First-principles data

According to vdW-DF-cx, orthorhombic ordered HfZr1.5Ti0.5In (space group #69) (remark: doubtful: it includes the strain energy of another functional's geometry) has a mixing enthalpy with respect to P4/mmm HfTi2In and P4/mmm HfZr2In of 12.39 meV per atom.